DFT results

compound  symmetry  case  theory  calculated bandgap energy [eV]
Ag2Cr3TaS8  R-3m  spins 120° order  DFT (LDA)  0.00